Calculated properties

Cu$_4$SiS$_4$ (space group Pnma) by DFT-HSE06 -> calculated least direct gap 2.13 eV
Ge$_3$Ir$_2$Te$_3$ (space group R-3) by DFT-r2SCAN -> energy of formation -0.40 eV/atom
(11-3)-oriented CaRh$_3$As$_2$ surface (space group C2/m) by DFT-r2SCAN -> work function 4.20 eV
CsLa$_{27}$As$_{26}$ (space group Pm-3m) by r2SCAN+rVV10 -> net moment 0.00 μB/atom
(001)-oriented NaAlSi surface (space group P4/nmm) by DFT-r2SCAN -> work function 2.13 eV
HgGaSbTe (space group R3m) by the study of doping limits (r2SCAN+rVV10, against HSE06's band edges) -> n-type doping limit below the conduction-band bottom -0.34 eV, p-type doping limit above the valence-band top 0.17 eV, lower doping limit -0.34 eV
Ba7Ga3 (space group P63mc) by r2SCAN+rVV10 -> largest atomic moment 0.41 μB, magnetisation 0.07 T, size of the spin polarisation at Fermi level 67 %
MnScAlO$_4$ (space group Pnma) by r2SCAN+U -> energy of formation -3.13 eV/atom
PdRuSbTe3 (space group Pm) by r2SCAN+rVV10 -> density 8.27 g/cm³, energy above competing phases 51 meV/atom, cohesive energy 3.92 eV/atom, states at Fermi level 0.46 per eV per atom
(001)-oriented Yb$_4$SiTe$_2$ surface (space group I-42d) by DFT-r2SCAN -> surface energy 0.72 J/m2
(10-1)-oriented Mg$_6$Se$_5$S surface (space group C2/m) by DFT-r2SCAN -> surface energy 0.40 J/m2
HoGeTe$_3$ (space group R-3) by r2SCAN+rVV10 -> density 6.20 g/cm³, energy above competing phases 1 meV/atom
Li$_3$Al$_2$H$_9$ (space group P6$_3$/m) by r2SCAN+rVV10 -> energy of formation -0.18 eV/atom
Na$_5$In$_2$Ga$_3$O$_{10}$ (space group I-4) by r2SCAN+rVV10 -> bulk modulus 61 GPa
(10-11)-oriented Hg surface (space group R-3m) by DFT-r2SCAN -> surface energy 0.23 J/m2
BeAl$_7$Ta$_{16}$O$_{48}$ (space group Amm2) by DFT-r2SCAN -> net moment 0.01 μB/atom